First-principles data

Formula  System  Functional  Remark  ZPE-uncorrected reaction energy (electronic energies only) [eV]  ΔG_rxn (200 °C, each gas at 1 bar) [eV]  ΔG_rxn (300 °C, each gas at 1 bar) [eV]  ΔG_rxn (400 °C, each gas at 1 bar) [eV]
reaction ZrF₄(gas) + 4 SiH₂Cl₂(gas) ⟶ ZrSi₂(solid) + 2 SiF₂(gas) + 8 HCl(gas)  -  optB88-vdW//rev-vdW-DF2  this method missed its lab check, putting depositions too far uphill  8.77  5.54  4.91  4.28
reaction Ni(CH2CHCH2)Cp(g) + 3/2 CH3OH(g) → Ni(s) + 8/3 CH3CHCH2(g) + 3/2 CO(g)  -  RPBE//rev-vdW-DF2  this method missed its lab check, putting depositions too far uphill  -0.39  -1.95  -2.25  -2.55
the reaction WOF4(g) + 2/3 CH3CH2OH(g) → W(s) + 1/3 CO2(g) + CO(g) + 4 HF(g)  -  rev-vdW-DF2  this method missed its lab check, putting depositions too far uphill  4.38  1.78  1.28  0.78
reaction Ta(N(CH3)2)5(g) + 6 NH3(g) → TaN(s) + 10 HCN(g) + 19 H2(g)  -  rev-vdW-DF2  this method missed its lab check, putting depositions too far uphill  21.80  3.20  0.26  -2.73
deposition of one formula unit of solid MoSi₂ from one Mo(C₆H₆)₂(g) and 2 SiH₃CH₃(g), releasing 2 C₆H₆(g), C₂H₄(g) and 4 H₂(g)  -  rev-vdW-DF2  this method missed its lab check, putting depositions too far uphill  -1.42  -3.93  -4.39  -4.85
reaction Cu(hfac)(cod)(g) + 1/2 [AlCl3]2(g) + 10 H2(g) → CuAl(s) + cod(g) + CH3CCH(g) + C2H4(g) + 3 HCl(g) + 2 H2O(g) + 6 HF(g)  cod: 1,5-cyclooctadiene, hfac: hexafluoroacetylacetonate  rev-vdW-DF2  this method missed its lab check, putting depositions too far uphill  0.62  -1.27  -1.89  -2.47
growth of solid Mo₅Si₃ from vapor-phase reactants (5 MoF₆ + 13 SiH₃CH₃ → Mo₅Si₃ + 10 SiF₃CH₃↑ + 18 H₂↑ + 3 CH₄↑)  -  r2SCAN+rVV10//rev-vdW-DF2  this method missed its lab check, putting depositions too far uphill  -40.68  -47.39  -48.71  -50.07
reaction CoCp(CO)2(g) + 4 O3(g) → Co(s) + 7 CO2(g) + 5/2 H2(g)  -  r2SCAN+rVV10//rev-vdW-DF2  this method missed its lab check, putting depositions too far uphill  -31.98  -34.74  -35.27  -35.80
reaction Ni(acac)2(g) + SiH3Cl(g) → NiSi(s) + 2 Hacac(g) + HCl(g)  Hacac: acetylacetone (enol), acac: acetylacetonate  optB88-vdW//rev-vdW-DF2  this method missed its lab check, putting depositions too far uphill  -0.58  -1.27  -1.42  -1.58
reaction Ru(C6H6)(chd)(g) + 8 O3(g) → Ru(s) + 12 CO2(g) + 7 H2(g)  chd: 1,3-cyclohexadiene  r2SCAN+rVV10//rev-vdW-DF2  this method missed its lab check, putting depositions too far uphill  -61.58  -68.53  -69.80  -71.08
the reaction Co(iPr-amd)2(g) + 2 SiH4(g) → CoSi2(s) + 2 CH3CH(CH3)NC(CH3)NC(CH3)CH3(g) + 5 H2(g)  iPr-amd: N,N'-diisopropylacetamidinate  rev-vdW-DF2  this method missed its lab check, putting depositions too far uphill  -1.27  -4.28  -4.81  -5.36
reaction 1/2 [ScBr3]2(g) + 4 SiCl4(g) + 7/2 H2(g) → ScSi(s) + 3 SiBrCl3(g) + 7 HCl(g)  -  RPBE//rev-vdW-DF2  this method missed its lab check, putting depositions too far uphill  6.44  4.83  4.49  4.16